We ran r2SCAN on FeRhIr2 [I-4m2] and found that its elastic constant (C11) is 416 GPa, its elastic constant (C12) is 238 GPa, its elastic constant (C13) is 207 GPa, its elastic constant (C33) is 470 GPa, its elastic constant (C44) is 201 GPa and its elastic constant (C66) is 202 GPa.